Calculated properties

Crystal, Space group, Case, Method, Result
Ag4WO5, I-4, "temperature: 600, bands: hse06, carriers: holes, doping: 19", "AMSET without the carriers' screening of phonons (r²SCAN's bands fitted to HSE06's, with spin-orbit coupling)", "AMSET thermopower at 600 K for 10¹⁹ cm⁻³ hole doping 531 μV K⁻¹; AMSET power factor S²σ at optimal hole doping at 600 K 10.2 μW/(cm K²); peak thermoelectric power factor (PF) for holes along the most favorable axis calculated with AMSET at 600 K 30.7 μW/(cm K²); p-type power factor anisotropy at 600 K (AMSET, best-axis peak over worst-axis value at the same doping) 956.1; ZT_max (p-type, T = 600 K, κ_ph assumed) 0.45"
In2TeO6, P312, -, r²SCAN, "lattice contribution to the thermal conductivity along a at 300 K (Boltzmann transport, r2SCAN functional) 11.22 W/(m·K); BTE-calculated b-direction phonon thermal conductivity κ_ph at 300 K in r2SCAN 11.22 W/(m·K); κ_L,c(300 K) from DFT (r2SCAN) + phonon BTE 10.43 W/(m·K); Λ at κ_cum/κ_L = 0.5 (r2SCAN phonon BTE, 300 K) 73.0 nm; isotopically pure average lattice thermal conductivity at 300 K (r2SCAN, BTE) 11.02 W/(m·K); 4ph scattering rate Γ_4ph normalised by the total rate for heat-carrying modes at 300 K (BTE with r2SCAN force constants) 4.2 %"
SrGe2As2, P4_2mc, -, r²SCAN, formation energy from the elements -0.56 eV per atom
Sn2Sb, R-3m, -, r²SCAN, shear elastic modulus 21 GPa; Young's modulus (Y) 52 GPa
BaTe2, P6_3/mmc, -, HSE06+D3, theoretical smallest valence-to-conduction band separation at the same k-point 1.82 eV; ρ 4.73 g/cm3; E_compound − E_competing phases 311 meV/atom
WTe2, P6_3/mmc, carriers: holes, "a thermal average over PBEsol's bands (fitted to HSE06's, with spin-orbit coupling)", hole conductivity effective mass (HSE06 bands) 0.688 m0
Cd2ZnBe7Te10, Pmm2, temperature: 300, r²SCAN+rVV10, "LTC in the direction of easiest heat flow at 300 K from the phonon Boltzmann equation at the r2SCAN level 11.60 W/(m·K); isotopically pure average lattice thermal conductivity at 300 K (r2SCAN, BTE) 9.72 W/(m·K); 4ph scattering rate Γ_4ph normalised by the total rate for heat-carrying modes at 300 K (BTE with r2SCAN force constants) 12.0 %; Λ at κ_cum/κ_L = 0.5 (r2SCAN phonon BTE, 300 K) 48.0 nm; lattice contribution to the thermal conductivity along a at 300 K (Boltzmann transport, r2SCAN functional) 11.09 W/(m·K); BTE-calculated b-direction phonon thermal conductivity κ_ph at 300 K in r2SCAN 11.60 W/(m·K)"
MgHgTe2, R3m, -, "strained cells' levels (r²SCAN, without spin-orbit coupling)", electron DP constant 4.2 eV